With r²SCAN-D4/SMD//B3LYP-D4, we obtain for aqueous-phase scission of the indium–arsenic bond in In(OH)₂(H₂O)-AsH₂ (a molecular model for InAs) by H₂SO₄ (3 further explicit waters, etchant at 1 mol/L, its parts already together, a path on which the metal first binds the new group) (remark: this method missed its lab check; the metal has fewer neighbors than in many solids, so may react far more easily than its film; the metal may hold too few waters; ωB97M-V's barriers on metals are below measured ones) a log10 of the Eyring rate per bond in s⁻¹ (25 °C, 1 mol/L of preassociated etchant) of -1.6.
With ωB97M-V/C-PCM//B3LYP-D4, we obtain for the hydrolysis of the Ge-Ge bond in GeH₂(GeH₃)-GeH₃ (a cluster model of germanium) in aqueous solution (no further explicit waters, etchant at 1 mol/L, direct path with no adduct) (remark: this method missed its lab check; the change with temperature is unreliable; ωB97M-V's barriers for Ge and SiGe are far above those from measured etch rates) a log10 of the Eyring rate per bond in s⁻¹ (80 °C, in pure water) of -17.7 and a log10 of the Eyring rate per bond in s⁻¹ (160 °C, in pure water) of -12.7.
Calculations on Si-O bond scission in Si(OSiH₃)(CH₃)₂-OSiH₃ (low-k SiCOH cluster model) by aqueous HF₂⁻ in the presence of NH₄⁺ (3 further explicit waters, etchant at 1 mol/L, its parts already together, associative path) with ωB97M-V/C-PCM//B3LYP-D4 (remark: this method missed its lab check; the change with temperature is unreliable) yield a log10 of the Eyring rate per bond in s⁻¹ (80 °C, 1 mol/L of preassociated etchant) of -1.6.
With ωB97M-V/C-PCM//B3LYP-D4, we obtain for the aqueous cleavage of the Si-N bond of Si(CH3)2(NH2)-NHSiH3 (a cluster model of SiCN) by two HF (3 further explicit waters, etchant at 1 mol/L, its parts already together, associative path) (remark: this method missed its lab check; the change with temperature is unreliable; ωB97M-V's Si-N barriers are far below those from measured etch rates) a log10 of the Eyring rate per bond in s⁻¹ (80 °C, 1 mol/L of preassociated etchant) of 7.1.
Calculations on the B(NH₂)(OH)–NHB(NH₂)₂ cluster model of boron nitride with its B–N bond cleaved by HF in aqueous solution (3 further explicit waters, etchant at 1 mol/L, associative path) with r²SCAN-D4/SMD//B3LYP-D4 (remark: this method missed its lab check; the change with temperature is unreliable; probably overstates the barrier, as another protonated group would leave first) yield a log10 of the Eyring rate per bond in s⁻¹ (80 °C, 1 mol/L of etchant) of 7.1.
Calculations on the aqueous cleavage of the In-O bond of In(OH)2(H2O)-OSi(OH)3 (a cluster model of a silicate of In) by HF with H3O⁺ (3 further explicit waters, etchant at 1 mol/L, its parts already together, a path on which the metal first binds the new group) with LC-ωPBE-D3(BJ)/SMD//B3LYP-D4 (remark: this method missed its lab check; the change with temperature is unreliable; the metal has fewer neighbors than in many solids, so may react far more easily than its film; the metal may hold too few waters; ωB97M-V's barriers on metals are below measured ones; forms with a further bridge, which can be much lower, were left out) yield a log10 of the Eyring rate per bond in s⁻¹ (80 °C, 1 mol/L of preassociated etchant) of 6.3.
Calculations on the aqueous oxidation of the Si-C bond of Si(OSiH3)(OH)2-CH3 (a cluster model of a low-k organosilicate) by H2SO5 (3 further explicit waters, etchant at 1 mol/L, its parts already together, multistep oxidation) with r²SCAN-D4/SMD//B3LYP-D4 (remark: this method missed its lab check; the change with temperature is unreliable) yield a log10 of the Eyring rate per bond in s⁻¹ (80 °C, 1 mol/L of preassociated etchant) of -2.7 and a log10 of the Eyring rate per bond in s⁻¹ (130 °C, 1 mol/L of preassociated etchant) of -2.0.
With r²SCAN-D4/SMD//B3LYP-D4, we obtain for aqueous-phase scission of the aluminum–nitrogen bond in AlF₂(H₂O)-NHAl(OH)₂(H₂O) (a molecular model for AlN) by H₃PO₄ (3 further explicit waters, etchant at 1 mol/L, a path on which the metal first binds the new group) (remark: this method missed its lab check; the change with temperature is unreliable; rough, as its top isn't a saddle; the metal has fewer neighbors than in many solids, so may react far more easily than its film; the metal may hold too few waters; ωB97M-V's barriers on metals are below measured ones; forms with a further bridge, which can be much lower, were left out) a log10 of the Eyring rate per bond in s⁻¹ (80 °C, 1 mol/L of etchant) of 4.8 and a log10 of the Eyring rate per bond in s⁻¹ (160 °C, 1 mol/L of etchant) of 6.6.
Calculations on the aqueous cleavage of the Si-H bond of Si(CH3)3-H (a cluster model of hydrogen-rich SiC or SiCO) by HF2⁻ (3 further explicit waters, etchant at 1 mol/L, direct path with no adduct) with LC-ωPBE-D3(BJ)/SMD//B3LYP-D4 (remark: this method missed its lab check; the change with temperature is unreliable) yield a log10 of the Eyring rate per bond in s⁻¹ (80 °C, 1 mol/L of etchant) of -3.8.
With PBE0-D3(BJ)/SMD//B3LYP-D4, we obtain for the aqueous cleavage of the Ge-Ge bond of Ge(GeH3)2(OH)-GeH3 (a cluster model of germanium) by HF2⁻ with NH4⁺ (3 further explicit waters, etchant at 1 mol/L, its parts already together, direct path with no adduct) (remark: this method missed its lab check; the change with temperature is unreliable; ωB97M-V's barriers for Ge and SiGe are far above those from measured etch rates) a log10 of the Eyring rate per bond in s⁻¹ (80 °C, 1 mol/L of preassociated etchant) of -8.0.
Calculations on aqueous-phase scission of the titanium–oxygen bond in Ti(OH)₃-OTi(OH)₃ (a molecular model for TiO₂) by the F⁻ ion (1 further explicit water, etchant at 1 mol/L, a path on which the metal first binds the new group) with r²SCAN-D4/SMD//B3LYP-D4 (remark: this method missed its lab check; the change with temperature is unreliable; the metal has fewer neighbors than in many solids, so may react far more easily than its film; the metal may hold too few waters; with so few waters the barrier may be far off; ωB97M-V's barriers on metals are below measured ones; forms with a further bridge, which can be much lower, were left out) yield a log10 of the Eyring rate per bond in s⁻¹ (80 °C, 1 mol/L of etchant) of 6.6.
Calculations on the aqueous cleavage of the Si-N bond of Si(NHSiH3)2(NH2)-NH2 (a cluster model of silicon nitride) by HF with H3O⁺ (3 further explicit waters, etchant at 1 mol/L, its parts already together, associative path) with ωB97M-V/C-PCM//B3LYP-D4 (remark: this method missed its lab check; the change with temperature is unreliable; rough, as its top isn't a saddle; ωB97M-V's Si-N barriers are far below those from measured etch rates) yield a log10 of the Eyring rate per bond in s⁻¹ (80 °C, 1 mol/L of preassociated etchant) of 9.0.
Calculations on the aqueous cleavage of the Si-N bond of Si(NH2)2(OH)-NHSiH3 (a cluster model of silicon nitride) by HF with acetic acid (3 further explicit waters, etchant at 1 mol/L, its parts already together, associative path) with r²SCAN-D4/SMD//B3LYP-D4 (remark: this method missed its lab check; the change with temperature is unreliable; probably overstates the barrier, as another protonated group would leave first; ωB97M-V's Si-N barriers are far below those from measured etch rates) yield a log10 of the Eyring rate per bond in s⁻¹ (80 °C, 1 mol/L of preassociated etchant) of 9.6.
With DLPNO-CCSD(T)/CBS//B3LYP-D4 plus ωB97M-V/SMD solvation, we obtain for the wet-chemical oxidation of silicon by an aqueous HCl/H₂O₂ mixture as modeled at the Si-Si bond of the SiH(SiH₃)F-SiH₃ cluster (3 further explicit waters, etchant at 1 mol/L, its parts already together, multistep oxidation) (remark: this method missed its lab check; the change with temperature is unreliable) a log10 of the Eyring rate per bond in s⁻¹ (80 °C, 1 mol/L of preassociated etchant) of -3.4.
Calculations on the aqueous cleavage of the Si-Ge bond of SiH-Ge at a corner of a ten-atom cage cut from silicon and capped with H, as on a (111) face, with Si elsewhere (a cluster model of SiGe) by F⁻ (3 further explicit waters, etchant at 1 mol/L, associative path) with r²SCAN-D4/SMD//B3LYP-D4 (remark: this method missed its lab check; the change with temperature is unreliable; ωB97M-V's barriers for Ge and SiGe are far above those from measured etch rates) yield a log10 of the Eyring rate per bond in s⁻¹ (80 °C, 1 mol/L of etchant) of -1.8.
With ωB97M-V/C-PCM//B3LYP-D4, we obtain for the aqueous cleavage of the Si-O bond of SiF-O at a corner of the cage Si4O6, whose other corners bear H (a cluster model of SiO2) by F⁻ (3 further explicit waters, etchant at 1 mol/L, associative path) (remark: this method missed its lab check; the change with temperature is unreliable) a log10 of the Eyring rate per bond in s⁻¹ (80 °C, 1 mol/L of etchant) of 5.4.
With r²SCAN-D4/SMD//B3LYP-D4, we obtain for the Ti–O cleavage reaction Ti(OH)₃–OSi(OH)₃ + H₂O₂ in water (titanium silicate cluster model, O–O bond unbroken) (3 further explicit waters, etchant at 1 mol/L, a path on which the metal first binds the new group) (remark: this method missed its lab check; the metal has fewer neighbors than in many solids, so may react far more easily than its film; the metal may hold too few waters; ωB97M-V's barriers on metals are below measured ones; forms with a further bridge, which can be much lower, were left out) a log10 of the Eyring rate per bond in s⁻¹ (25 °C, 1 mol/L of etchant) of 6.2.
With PBE0-D3(BJ)/SMD//B3LYP-D4, we obtain for the aqueous cleavage of the Si-N bond of Si(NH2)3-NH2 (a cluster model of silicon nitride) by H3PO4 with H3O⁺ (3 further explicit waters, etchant at 1 mol/L, its parts already together, associative path) (remark: this method missed its lab check; the change with temperature is unreliable; ωB97M-V's Si-N barriers are far below those from measured etch rates) a log10 of the Eyring rate per bond in s⁻¹ (80 °C, 1 mol/L of preassociated etchant) of 4.3 and a log10 of the Eyring rate per bond in s⁻¹ (160 °C, 1 mol/L of preassociated etchant) of 6.1.
With LC-ωPBE-D3(BJ)/SMD//B3LYP-D4, we obtain for aqueous-phase Si–H bond scission in SiF₃-H by water (aided by NH₃) (3 further explicit waters, etchant at 1 mol/L, associative path) (remark: this method missed its lab check; the change with temperature is unreliable) a log10 of the Eyring rate per bond in s⁻¹ (80 °C, 1 mol/L of etchant) of -0.3.
Calculations on aqueous-phase scission of the yttrium–oxygen bond in YF₂(H₂O)-OY(OH)₂(H₂O) (a molecular model for Y₂O₃) by HCl (3 further explicit waters, etchant at 1 mol/L, its parts already together, a path on which the metal first binds the new group) with r²SCAN-D4/SMD//B3LYP-D4 (remark: this method missed its lab check; the change with temperature is unreliable; the metal has fewer neighbors than in many solids, so may react far more easily than its film; the metal may hold too few waters; ωB97M-V's barriers on metals are below measured ones; forms with a further bridge, which can be much lower, were left out) yield a log10 of the Eyring rate per bond in s⁻¹ (80 °C, 1 mol/L of preassociated etchant) of 7.4.
With r²SCAN-D4/SMD//B3LYP-D4, we obtain for the aqueous cleavage of the Ga-O bond of Ga(OH)2(H2O)-OIn(OH)2(H2O) (a cluster model of an oxide of In, Ga, Zn or Sn, such as IGZO or ITO) by H2O2 (keeping its O-O bond) (3 further explicit waters, etchant at 1 mol/L, a path on which the metal first binds the new group) (remark: this method missed its lab check; the change with temperature is unreliable; the metal has fewer neighbors than in many solids, so may react far more easily than its film; the metal may hold too few waters; ωB97M-V's barriers on metals are below measured ones; forms with a further bridge, which can be much lower, were left out) a log10 of the Eyring rate per bond in s⁻¹ (80 °C, 1 mol/L of etchant) of 7.1.
With r²SCAN-D4/SMD//B3LYP-D4, we obtain for the aqueous cleavage, by acid hydrolysis with H₃O⁺, of the Hf-O bond of HfF₃-OSi(OH)₃ in a cluster model of hafnium silicate (3 further explicit waters, etchant at 1 mol/L, hydrolysis) (remark: this method missed its lab check; the change with temperature is unreliable; B3LYP-D4 and ωB97M-V disagree, so the saddle may be misplaced; the metal has fewer neighbors than in many solids, so may react far more easily than its film; the metal may hold too few waters; ωB97M-V's barriers on metals are below measured ones; forms with a further bridge, which can be much lower, were left out) a log10 of the Eyring rate per bond in s⁻¹ (80 °C, 1 mol/L of etchant) of 10.1 and a log10 of the Eyring rate per bond in s⁻¹ (160 °C, 1 mol/L of etchant) of 10.6.
Calculations on aqueous-phase Si–N bond breaking by H₃PO₄ in silicon nitride modeled by the Si(NH₂)₃-NH₂ cluster (1 further explicit water, etchant at 1 mol/L, associative path) with r²SCAN-D4/SMD//B3LYP-D4 (remark: this method missed its lab check; the change with temperature is unreliable; ωB97M-V's Si-N barriers are far below those from measured etch rates) yield a log10 of the Eyring rate per bond in s⁻¹ (80 °C, 1 mol/L of etchant) of 6.7 and a log10 of the Eyring rate per bond in s⁻¹ (160 °C, 1 mol/L of etchant) of 8.3.
With LC-ωPBE-D3(BJ)/SMD//B3LYP-D4, we obtain for the aqueous In(OH)₂(H₂O)-PH₂ + OH⁻ reaction (In–P cleavage, InP cluster model) (3 further explicit waters, etchant at 1 mol/L, hydrolysis) (remark: this method missed its lab check; the change with temperature is unreliable; the metal has fewer neighbors than in many solids, so may react far more easily than its film; the metal may hold too few waters; ωB97M-V's barriers on metals are below measured ones) a log10 of the Eyring rate per bond in s⁻¹ (80 °C, 1 mol/L of etchant) of -3.1.
Calculations on the aqueous oxidation of the Si-Ge bond of Si(GeH3)(OH)2-GeH3 (a cluster model of SiGe) by H2O2 (1 further explicit water, etchant at 1 mol/L, multistep oxidation) with PBE0-D3(BJ)/SMD//B3LYP-D4 (remark: this method missed its lab check; the change with temperature is unreliable; ωB97M-V's barriers for Ge and SiGe are far above those from measured etch rates) yield a log10 of the Eyring rate per bond in s⁻¹ (80 °C, 1 mol/L of etchant) of -3.8.
Calculations on oxidation of the SiF₃-H Si-H bond by H₂O₂ in F⁻-containing aqueous solution (3 further explicit waters, etchant at 1 mol/L, its parts already together, multistep oxidation) with r²SCAN-D4/SMD//B3LYP-D4 (remark: this method missed its lab check; the change with temperature is unreliable) yield a log10 of the Eyring rate per bond in s⁻¹ (80 °C, 1 mol/L of preassociated etchant) of 4.3.
With r²SCAN-D4/SMD//B3LYP-D4, we obtain for Ge–H bond scission by OH⁻(aq) in the SiGe model cluster Ge(GeH₃)(SiH₃)₂–H (3 further explicit waters, etchant at 1 mol/L, direct path with no adduct) (remark: this method missed its lab check; the change with temperature is unreliable; ωB97M-V's barriers for Ge and SiGe are far above those from measured etch rates) a log10 of the Eyring rate per bond in s⁻¹ (80 °C, 1 mol/L of etchant) of -6.5.
With DLPNO-CCSD(T)/CBS//B3LYP-D4 plus ωB97M-V/SMD solvation, we obtain for the aqueous oxidation of the Si-Si bond of Si(NH2)3-SiH3 (a cluster model of silicon-rich nitride) by HO2⁻ (3 further explicit waters, etchant at 1 mol/L, multistep oxidation) (remark: this method missed its lab check; the change with temperature is unreliable) a log10 of the Eyring rate per bond in s⁻¹ (80 °C, 1 mol/L of etchant) of 5.3.
With PBE0-D3(BJ)/SMD//B3LYP-D4, we obtain for the rupture of the Si–N linkage upon OH⁻ attack on Si(OH)₃–NHSiH₃ (a molecular model of silicon nitride) in aqueous media (1 further explicit water, etchant at 1 mol/L, associative path) (remark: this method missed its lab check; the change with temperature is unreliable; with so few waters the barrier may be far off; ωB97M-V's Si-N barriers are far below those from measured etch rates) a log10 of the Eyring rate per bond in s⁻¹ (80 °C, 1 mol/L of etchant) of 4.6.
With LC-ωPBE-D3(BJ)/SMD//B3LYP-D4, we obtain for the aqueous cleavage of the Si-H bond of Si(SiH3)3-H (a cluster model of silicon) by water (no further explicit waters, etchant at 1 mol/L, direct path with no adduct) (remark: this method missed its lab check; the change with temperature is unreliable) a log10 of the Eyring rate per bond in s⁻¹ (80 °C, in pure water) of -16.7 and a log10 of the Eyring rate per bond in s⁻¹ (160 °C, in pure water) of -12.0.
With ωB97M-V/C-PCM//B3LYP-D4, we obtain for Si-O bond breaking by HF₂⁻ in the water-solvated Si(CH₃)(OH)₂-OSiH₃ cluster model of a low-permittivity organosilicate (2 further explicit waters, etchant at 1 mol/L, associative path) (remark: this method missed its lab check; the change with temperature is unreliable) a log10 of the Eyring rate per bond in s⁻¹ (80 °C, 1 mol/L of etchant) of 2.9.
With ωB97M-V/SMD//B3LYP-D4, we obtain for the aqueous cleavage of the Ge-O bond of GeH2(GeH3)-OH (a cluster model of germanium) by F⁻ (3 further explicit waters, etchant at 1 mol/L, associative path) (remark: this method missed its lab check; rough, as its top isn't a saddle) a log10 of the Eyring rate per bond in s⁻¹ (25 °C, 1 mol/L of etchant) of -1.8 and a log10 of the second-order Eyring rate constant per bond in L mol⁻¹ s⁻¹ (25 °C, dilute limit) of -1.8.